Calculated properties

* alpha-Al<sub>2</sub>O<sub>3</sub>, Re<sub>Al</sub> center, charge +1, spin 3/2, about C3 symmetry, nucleus: Al with 6 O at 1.82 to 2.01 Å, 2.87 Å from the atom with the most spin, mean of 3 alike: DD-PBE0 on HSE06 geometries (remark: the isotropic part lacks core polarization) a<sub>iso</sub>(²⁷Al) 4.96 MHz, b(²⁷Al) = (A<sub>∥</sub> − A<sub>iso</sub>)/2 0.78 MHz
* non-crystalline In–Ga–Zn oxide with [In]:[Ga]:[Zn] = 5:1:6, O atom (neighbours Zn at 2.19 Å (which has 6 O), In at 2.19 Å (6 O), In at 2.22 Å (6 O), In at 2.27 Å (6 O)), defect-free, melt-quenched sample 7, broadened by 1 eV, energy scale aligned to the experimental peak of ZnO: r2SCAN with half a core hole (remark: such values missed their lab check; a learned potential made the glass) O K-edge XANES onset energy at σ = 0.25 Mb 531.26 eV, centre of gravity of the oxygen K-edge X-ray absorption spectrum over 528–548 eV 538.15 eV, O K-edge XANES peak energy (peak 1 of 2) 533.2 eV, O K-edge XAS peak position (peak 2 of 2) 538.5 eV
* one Se atom on free-standing graphene with a six-atom hole (one ring) whose 6 rim atoms are replaced by O, at the transition state for passing through: r2SCAN+rVV10 total spin moment M<sub>s</sub> 2 μ_B
* non-crystalline In–Ga–Zn oxide with [In]:[Ga]:[Zn] = 10:1:1, O atom (bonded to 2 In, 1 Ga and 1 Zn; 3.33 Å from the defect) at an O vacancy (charge 0; the missing O was bonded to 2 Ga and 1 Zn; nearest metals Ga at 1.5 Å, Ga at 1.7 Å, Zn at 2.1 Å, Ga at 3.2 Å and In at 3.5 Å): HSE06 on r2SCAN geometries (remark: such values missed their lab check; a learned potential made the glass; it may ionize in a larger cell) nuclear quadrupole coupling constant C_Q of ¹⁷O 4.16 MHz
* pre-abstraction complex for IrH(CO)<sub>4</sub> + Cl → Ir(CO)<sub>4</sub> + HCl (gas phase), total electron spin 1/2: ωB97X-D3(BJ) Ir–H separation for the bond that undergoes scission in the reaction 1.61 Å, bond order (Mayer) of the Ir–H bond broken on going from reactants to products 0.78, Cl-H bond distance (bond that forms during the reaction) 2.96 Å, Cl-H MBO (bond formed on reaction) 0.00
* reaction RhCp(CO)2* + O* → Rh(cyclo[CCHCHCHCH])(CO)2* + OH* on Rh(100): r2SCAN+rVV10//rev-vdW-DF2 (remark: the same calculation in rev-vdW-DF2 missed its lab check; an adsorbate's ring lies on the surface, and has nearly left its metal) energy barrier measured from the isolated adsorbed reactants 1.41 eV
* NH<sub>2</sub>/NH-terminated β-Si<sub>3</sub>N<sub>4</sub>(0001) (6.0 NH<sub>2</sub>/nm², 6.0 NH/nm²), etch step (*N)2(*NH)SiF + HF(g) + H2O(g) → (*N)2SiF2···*NH2 + H2O(g) (HF adding across the Si-N back bond (to *NH), with H2O as the proton's relay; biaxially strained by -4%), 1.38 nm² surface cell: HSE06-D3(BJ)//r2SCAN+rVV10 with a ωB97M-V cluster correction (remark: r2SCAN+rVV10 missed its lab check on barriers; other bonds change too) activation barrier relative to the adsorbed reactants 1.68 eV, TS energy relative to isolated reactants 0.33 eV, back-reaction barrier from an intermediate 0.95 eV, overall activation barrier including desorption (largest uphill energy difference from any state to a later one) 1.74 eV
* H-decorated S_Si near the (001) Si–Si<sub>3</sub>N<sub>4</sub> interface, in the silicon, 3.3 Å away from interface 1: hybrid DFT (HSE06) (remark: one site in one model) total spin moment in charge state 0 1 μ_B, Hirshfeld spin moment of the Si atom carrying the most spin, charge state 0 0.49 μ_B
* baddeleyite-type HfO<sub>2</sub>, Nb<sub>Hf</sub>-N<sub>i</sub>, energetically preferred configuration in each charge state: hybrid DFT (HSE06) (remark: the pair may not be bound; the supercell may bias an open shell's anisotropy; not checked against measurements) lowest principal value of the elastic dipole tensor for q = +3, E<sub>F</sub> = E<sub>VBM</sub> (positive = expansive) -3.0 eV, intermediate principal value of the elastic dipole tensor (positive = expansive) for charge state +3, Fermi level at the VBM 6.0 eV, largest principal value of the elastic dipole tensor in charge state +3 with the Fermi level at the VBM (positive for lattice expansion) 8.7 eV
* interstitial O near the interface of SiO2 on Si0.5Ge0.5(001) strained to Si, 0.9 Å into the Si0.5Ge0.5 from interface 2, bonded to 2 Si at charge 0, bonded to 2 Si at charge -2: TASK (remark: one site in one model; one charge is only metastable; the defect moves or rebonds away from this site; its depth differs with its charge; the same calculation in HSE06 missed its lab check) thermodynamic charge transition level ε(0/-2) referenced to the Si<sub>0.5</sub>Ge<sub>0.5</sub> valence band maximum 2.19 eV
* initially bare Mo(110), then modified (added N: 7.2 per nm²), recoil ejection of MoN from the surface, kick along the outward normal to the group MoN as a whole with ligands that it shared with its neighbours, which has 10 Mo-Mo, 1 Mo-N and 2 N-Mo bonds to the surface and whose Mo lies 1.01 Å below the highest atom, 0.84 nm² cell at 0 K, one trajectory after a recoil of 16.71 eV: r2SCAN molecular dynamics net potential-energy increase ΔE<sub>p</sub> after 9.68 fs 1.58 eV, net potential-energy increase ΔE<sub>p</sub> after 20.18 fs 3.35 eV, net potential-energy increase ΔE<sub>p</sub> after 31.38 fs 5.10 eV, net potential-energy increase ΔE<sub>p</sub> after 45.46 fs 6.29 eV, net potential-energy increase ΔE<sub>p</sub> after 60.74 fs 7.10 eV, net potential-energy increase ΔE<sub>p</sub> after 76.95 fs 7.73 eV
* elementary step cyclo[CH<sub>2</sub>CH<sub>2</sub>CH<sub>2</sub>CH<sub>2</sub>CH]* → cyclo[CH<sub>2</sub>CH<sub>2</sub>CH<sub>2</sub>CHCH]* + H* on tetragonal MoSi<sub>2</sub>(110) with mixed Mo/Si termination: rev-vdW-DF2 (remark: not checked against measurements) reaction energy at infinite separation of the adsorbed species -0.02 eV
* adsorbed MoO<sub>2</sub>Br on Si-terminated Mo<sub>3</sub>Si(110) carrying 11.8 pre-adsorbed O per nm², surface cell area 1.35 nm²: RPBE//rev-vdW-DF2 (remark: the same calculation in rev-vdW-DF2 missed its lab check on clean surfaces; the surface itself rearranges; the layer rearranges into a higher form than its reference, and a lower one may exist; the layer has a lower arrangement that the search missed; the clean surface was searched harder than the layer) change in adsorption energy relative to the clean surface (positive = weaker binding) 0.91 eV
* Hf(NEtMe)4 adsorbed on Ge(100)-(2×1), with one OH and one H on each dimer, and every OH on the same side of the row, coverage 0.39 per nm², intact: r2SCAN+rVV10 (remark: at best metastable, as a reacted form is lower in r2SCAN+rVV10) net QTAIM charge of the adsorbate 0.05 e, VL shift upon adsorption 0.08 eV
* amorphous indium-zinc oxide (2:1 In:Zn), In atom (with a share of the trapped electrons; neighbours O at 2.10, 2.10 and 2.34 Å; H at 2.39 Å; nearest metal In at 2.78 Å; 1.41 Å from the defect) at an O vacancy holding one H (charge -1; as H on metal; the missing O was bonded to 2 In and 1 Zn; nearest metals In at 1.4 Å, In at 2.0 Å, Zn at 3.1 Å, Zn at 3.2 Å and In at 3.7 Å): HSE06 ΔSCF on r2SCAN geometries (remark: not checked against measurements; a learned potential made the glass; metals trap two of the electrons, and in HSE06 such forms are almost never as stable as charge +1; includes a lasting rearrangement of the glass; without the cell's charged background, about 0.2 eV higher per unit of positive charge) In 3d core-level binding energy shift relative to the In average in the defect-free film 0.16 eV
* bare NiAl (110) substrate, C atom (in a molecule with no bond to the surface; bonded to 3 C and Pt) of intact adsorbed Pt(MeCp)Me3, areal coverage of 1.08 per square nanometer: r2SCAN ΔSCF on r2SCAN+rVV10 geometries (remark: not checked against measurements; a charge-transfer final state, so the main line may lie higher) core-level C 1s binding-energy shift (relative to C bonded to 3 C and Pt in gaseous Pt(MeCp)Me3, after adding the adsorbate-free surface's work function) -0.70 eV, final-state (screening) part of the C 1s shift (relative to C bonded to 3 C and Pt in gaseous Pt(MeCp)Me3, after adding the adsorbate-free surface's work function) -1.41 eV
* IrO2 (space group P42/mnm), dissolved Fe, rich limits set by the pure elements or spontaneous vacancies, ignoring other compounds: PBEsol on r2SCAN geometries (remark: not checked against measurements) Ir-rich equilibrium activation enthalpy of interstitial diffusion, with its most stable site as the zero of energy 3.80 eV, O-rich equilibrium activation enthalpy of interstitial diffusion, with its most stable site as the zero of energy 6.46 eV
* H-decorated V_O near the interface between the (100) face of orthorhombic Hf<sub>0.5</sub>Zr<sub>0.5</sub>O<sub>2</sub> and amorphous SiO<sub>2</sub>, d = 3.0 Å from interface 1, in the o-Hf<sub>0.5</sub>Zr<sub>0.5</sub>O<sub>2</sub> region: hybrid DFT (HSE06) (remark: one site in one model; a metastable level; the passivant doesn't stay bonded at the defect; a nearby site is lower; a lower state of another sort isn't counted; its depth differs with its charge; this method missed its lab check) defect charge transition energy (+3/+2) above the valence band edge of orthorhombic Hf<sub>0.5</sub>Zr<sub>0.5</sub>O<sub>2</sub> 4.49 eV
* Ta5N6 (space group P63/mcm), O migration by the interstitial mechanism: RPBE on rescaled r2SCAN geometries (remark: not checked against measurements; the real crystal is probably full of vacancies, unlike this ideal one; a lower path may have been missed) classical energy barrier to three-dimensional migration (no ZPE) 2.27 eV, E<sub>m</sub> for 3D diffusion (incl. r2SCAN ZPE) 2.26 eV
* reaction Ni(CH2CHCH2)(Cp)* → Ni(CH2CHCH2)* + (Cp)* on Ni-terminated δ-Ni2Si(100) (axes b < a < c) precovered with 22.9 Ni per nm², surface cell area 1.05 nm²: harmonic transition-state theory on r2SCAN+rVV10//rev-vdW-DF2 (remark: the same calculation in rev-vdW-DF2 missed its lab check on clean surfaces' barriers; may include the slab's own magnetism; an adsorbate's ring lies on the surface, and has nearly left its metal; an adsorbed state may be short-lived; the program warned about an electronic state; may be too fast, as any rise to the separated fragments isn't counted) log₁₀ of the forward rate constant k<sub>f</sub> (s⁻¹) at 200 °C 11.0, log₁₀ of the forward rate constant k<sub>f</sub> (s⁻¹) at 300 °C 11.2, log₁₀ of the forward rate constant k<sub>f</sub> (s⁻¹) at 400 °C 11.3
* anatase TiO<sub>2</sub>(101) without adsorbates, ligand transfer O* + CCl4 → O-CCl3* + Cl*, which hands Cl to a top Ti atom (originally bonded to 5 O), 1.55 nm² surface cell: r2SCAN+rVV10 ZPE correction to the adsorption energy before reaction 0.02 eV, zero-point contribution to the reaction energy, referenced to the separated reactants and taken to the product 0.03 eV
* ScAl (space group Pm-3m), free-standing 1.43 nm thick (110) film, 6 atomic layers: DFT (r2SCAN) (remark: not checked against measurements) energy per atom relative to the bulk crystal at 0 K 0.226 eV atom⁻¹, (E − E<sub>bulk</sub>)/A at 0 K (A the nominal surface area) 1.35 J/m2
* SiH<sub>2</sub>Cl<sub>2</sub>* → SiH<sub>2</sub>Cl* + Cl* step on Si-terminated TaSi<sub>2</sub>(10-12) at a N(CH<sub>3</sub>)<sub>2</sub> precoverage of 3.9 nm⁻², surface cell area 1.53 nm²: RPBE//rev-vdW-DF2 (remark: the layer rearranges into a higher form than its reference, and a lower one may exist; further bonds break past the saddle) E<sub>a</sub>,rev (from separately adsorbed products) 1.06 eV, apparent activation barrier, referenced to the gas-phase reactant 1.91 eV
* bixbyite In2O3 (space group Ia-3), Os on In's site, charge +1, spin 1, on the In site with 6 O at a mean 2.18 Å, about Ci symmetry, nucleus: In with 6 O at 2.12 to 2.29 Å, 3.35 Å from the atom with the most spin, mean of 2 alike: DD-PBE0 on HSE06 geometries (remark: the isotropic part lacks core polarization) A<sub>iso</sub>(¹¹⁵In) 112 MHz, anisotropic ¹¹⁵In hyperfine interaction constant b (A∥ = a + 2b) 3.34 MHz
* amorphous gallium-zinc oxide (2:1 Ga:Zn), Ga atom (neighbours O at 1.87, 1.87 and 1.93 Å; H at 1.55 Å; nearest metal Zn at 2.80 Å; 1.55 Å from the defect) at an O vacancy holding two H (charge 0; as two H on metals; the missing O was bonded to 2 Ga and 1 Zn; nearest metals Ga at 1.7 Å, Ga at 1.9 Å, Zn at 2.0 Å, Zn at 3.0 Å and Ga at 3.1 Å): HSE06 on r2SCAN geometries (remark: such values missed their lab check; a learned potential made the glass) ⁷¹Ga quadrupolar coupling constant C_Q -25.5 MHz, asymmetry parameter of the nuclear quadrupole interaction 0.26
* amorphous Si<sub>40</sub>O<sub>40</sub>N<sub>18</sub>C<sub>10</sub>H<sub>14</sub> cell representing SiOCN with 11 at.% H, reaction Si-N + HBr → Si-Br + H-N of one molecule with one Si-N bond, mean value for 3 representative bonds: r2SCAN+rVV10 (remark: barely checked against measurements; the glass is a bond-switching model; probably about 0.2 eV too low, to judge by coupled cluster on molecules; many such bonds gave no path; at some sites the attacked bond doesn't fully break) saddle-point energy (isolated molecule + pristine glass taken as zero) 1.67 eV, reaction barrier measured from the molecule's most stable state beside the bond 2.18 eV
* TS of the addition channel leading to Mo(OH)Cl<sub>3</sub>I in the gas-phase reaction of MoOCl<sub>3</sub> with HI, doublet PES: ωB97X-D3(BJ) imaginary-mode wavenumber (magnitude) 1400 1/cm, net charge of the first reactant fragment from Hirshfeld population analysis -0.01 e, net spin population on the first reactant fragment 0.99
* BN (space group F-43m, No. 216), Ti<sub>i</sub> center, neutral point defects, number density 1·10²⁰ cm⁻³: HSE06 (partly with r2SCAN force constants) + T-matrix and Boltzmann transport (remark: the same calculation in r2SCAN missed its lab check; from a small supercell, whose images affect the defect strongly) κ<sub>L</sub> reduction at room temperature 68 %, defect contribution to the thermal resistivity at room temperature 2.3 m K/kW
* a-Al<sub>2</sub>O<sub>3</sub>/a-InGaZnO<sub>4</sub> stack, Ga atom (bonded to 5 O at 1.91 to 2.01 Å; 3.7 Å from the defect's centre; 0.6 Å into the amorphous InGaZnO4 from the interface) at a Ga vacancy with added 2 H (charge -1; 2.3 Å into the amorphous InGaZnO4 from the interface) in a stack: HSE06 ΔSCF (remark: atoms' shifts narrowly missed their lab check; one small model of the interface; includes a wider rearrangement of the stack; an unsure alignment; the passivant doesn't stay bonded at the defect) XPS binding-energy shift of Ga 2p from the same atom's defect-free value -0.87 eV
* C substituting for Si at the coincidence interface of Pnma NiSi(010) with Ta-terminated WC-type TaN(0001), one solute atom per 1.42 nm², matched at 5:19 surface cells, rotated by 7.4°, TaN strained by 3.5% and -3%: DFT (r2SCAN) (remark: this method missed its lab check; an idealized interface, with no sites tried inside the TaN; the host has moments that may be an artifact; the conductor would break within itself first) free-surface minus interface segregation energy per solute atom (Rice-Wang, negative = embrittling), with the solute on the NiSi fracture surface 0.49 eV, ΔW<sub>sep</sub>/A, solute on the NiSi fracture surface 0.06 J/m2
* NbSi2 (space group P6222), B trapped at a vacancy of Nb, B next to 4 Si, including the vacancy's formation, B taken from α-rhombohedral B, removed Nb referred to the pure element: r2SCAN+rVV10 on rescaled r2SCAN geometries (remark: not checked against measurements) energy of solution ΔE<sub>sol</sub> (ZPE not included) 4.40 eV
* 1L In<sub>2</sub>SeTe<sub>2</sub> (α-In<sub>2</sub>Se<sub>3</sub> prototype, bottom→top Te-In-Se-In-Te), relaxed from a polar seed structure with metal-anion tetrahedra below and octahedra above: r2SCAN+rVV10 lattice parameter a 4.264 Å